DFT results

Calculations on Se incorporated on the Ge sublattice (SeGe) in GeSi$_3$ [P$\bar{4}$m2, no. 115] (atomically ordered alloy) with DD-RSH-CAM (remark: a less sure level; a charge may not be stable; this method missed its lab check on levels) yield a ZPL energy for electron capture by the +2 charge state of 0.54 eV, a Franck–Condon relaxation energy on electron trapping by the +2 charge state of 0.04 eV, a luminescence peak if a centre of charge +2 captures an electron radiatively of 0.50 eV and a 300 K emission peak width (FWHM) for capture of a CBM electron by the +2 charge state of 0.11 eV.
Calculations on the gas-phase dissociative electron attachment e⁻ + TiMe → Ti + CH3⁻ with r2SCAN-D4//ωB97X-D3(BJ) (remark: not checked against measurements; a ground state's spin is unsure) yield a 0 K thermochemical limit for the reaction of 2.91 eV.
With PBE0-D3(BJ)//ωB97X-D3(BJ), we obtain for the gas-phase electron-impact dissociative ionization SnH(NH$_2$)$_3$ + e⁻ → NH$_2$⁺ + SnH(NH$_2$)$_2$ + 2e⁻ (remark: not checked against measurements) a 0 K thermochemical limit for the reaction of 14.09 eV.
Calculations on the gas-phase dissociative electron attachment e⁻ + ScCp2 → ScCp⁻ + Cp with PBE0-D3(BJ)//ωB97X-D3(BJ) (remark: not checked against measurements) yield a 0 K thermochemical limit for the reaction of 3.87 eV.
With RPBE//rev-vdW-DF2, we obtain for the reaction HCHO* → HCO* + H* on Si-terminated C54-TiSi2(111) (remark: not checked against measurements) an energy of reaction with all species adsorbed separately of 0.35 eV.
Calculations on adsorbed Al(N(CH$_3$)$_2$)2Cl on the Al–Sc-terminated (111) surface of Al$_3$Sc with optB88-vdW//rev-vdW-DF2 (remark: the same calculation in rev-vdW-DF2 missed its lab check on binding energies) yield a harmonic ΔG$_{ads}$ at 200 °C, 10 Pa of -0.69 eV, a harmonic ΔG$_{ads}$ at 300 °C, 10 Pa of -0.38 eV and a harmonic ΔG$_{ads}$ at 400 °C, 10 Pa of -0.07 eV.
With transition-state theory on rev-vdW-DF2//r2SCAN+rVV10, we obtain for the reaction C8H18O3P* + H2 → OctPO3H2 + H* at a full inhibitor layer of octylphosphonic acid (bound by OctPO3H2 + OH* → PC8H18O3* + H2O; 0.7 per nm²) on methylated a-SiO$_2$ slab modeling SiOCH, bearing 2.8 Si-CH$_3$ groups and 1.4 OH groups per nm² (surface cell area 1.45 nm², p = 10 Pa) (remark: r2SCAN+rVV10 missed its lab check on layers' densities and losses; crowded by its periodic images; one patch of a glass that a learned potential made; the slab may have a lower form) an activation energy of the reaction from the adsorbed state, from the local Arrhenius slope at 250 °C of 1.47 eV, a log10 of the rate constant from the adsorbed state in s⁻¹ at 250 °C of -3.4, a log10 of the rate constant of the reverse reaction in s⁻¹ at 250 °C of 8.6 and a base-10 logarithm of the reactive sticking coefficient, 250 °C of -16.1.
With r2SCAN+rVV10, we obtain for a W atom (in F5W; bonded to 5 F, and to 2 W of the surface) of the adsorbed product of the step WF6 → WF5* + F* on pristine tungsten (110) substrate (θ = 0.88 nm⁻²) (remark: the product may have lower forms) a d$_{min}$(W–F) of 1.91 Å, a longest W-F bond distance of 2.00 Å, a bond length from adsorbate W to surface W of 2.65 Å and a height h above the top non-H atom of the adsorbate-free slab of 2.1 Å.
With r2SCAN, we obtain for LaOsGe$_3$ [I4mm, no. 107] (r2SCAN-relaxed structure) a product of bulk resistivity and electron mean free path for current along a, with constant mean free path of 25.7 ×10⁻¹⁶ Ω m², a ρ₀λ product along c (constant mean free path approximation) of 13.4 ×10⁻¹⁶ Ω m² and a ρλ product (constant mean free path, from the direction-averaged conductivity) of 19.7 ×10⁻¹⁶ Ω m².
With r2SCAN, we obtain for Ni at the hcp Ru Σ7 (21$\bar{3}$0)[0001] symmetric tilt GB (solute on the most highly compressed Ru site, 0.61 nm² of boundary per solute atom) (remark: this method missed its lab check) an impurity segregation energy with respect to the substitutional position in bulk Ru (negative = attractive) of -0.46 eV.
Calculations on ZrO$_2$ (Pca2₁) doped with Ce at 6.25% of the cation sublattice (Zr$_{30}$Ce$_2$O$_{64}$ SQS supercell, one configuration, matched to the polar phase's (001) plane at -1% biaxial strain, own lowest-energy orientation) with HSE06 on r2SCAN+rVV10 geometries (remark: not checked against measurements) yield a total energy difference with respect to the Pca2_1 ferroelectric film of 0.0 meV per formula unit.
Calculations on the gas-phase ion-pair formation e⁻ + GaMe2(OEt) → GaMe(OEt)⁺ + CH3⁻ + e⁻ with B2GP-PLYP-D3(BJ)//ωB97X-D3(BJ) (remark: not checked against measurements) yield a 0 K thermochemical limit for the reaction of 9.56 eV.
Calculations on the intrinsic stacking fault on (111) in GaAs [F-43m] (with 10×10²⁰ free holes per cm³) with PBEsol on r2SCAN geometries (remark: not checked against measurements) yield a fault energy per unit area of 46.2 mJ/m².
With PBE0-D3(BJ)//ωB97X-D3(BJ), we obtain for the prereaction complex for gas-phase formation of Zn(NH$_2$NH)Cl and HCl from ZnCl$_2$ and N$_2$H$_4$ by protonolysis (spin-zero state) (remark: not checked against measurements) a H(298 K) − ΣH(free reactants, 298 K) of -99.9 kJ mol⁻¹.
With r2SCAN ΔSCF, we obtain for an In atom (with a share of the trapped electrons; neighbours O at 2.04, 2.13, 2.21 and 2.25 Å; nearest metal In at 2.81 Å; 2.24 Å from the defect) at an O vacancy (charge 0; the missing O was bonded to 4 In; nearest metals In at 2.2 Å, In at 2.2 Å, In at 2.4 Å, In at 2.4 Å and In at 3.1 Å) in amorphous In-Ga-Zn oxide (In:Ga:Zn = 4:2:3) (remark: not checked against measurements; a learned potential made the glass) an In 3d BE shift vs. mean In BE of the defect-free film of -0.29 eV.
With r2SCAN+rVV10, we obtain for polar orthorhombic (Pca21) ZrO2 with Al on 6.25% of the cation sites, compensating vacancies on 1.56% of the O sites and uncompensated vacancies on 1.56% of the O sites (stress-free, one quasi-random Zr30Al2O62 cell) an effective coordination number of Al of 5.0, an average first-shell bond length of Al of 1.896 Å, an effective coordination number of Zr of 6.5, an average first-shell bond length of Zr of 2.139 Å, an effective coordination number of O of 3.3 and an average first-shell bond length of O of 2.119 Å.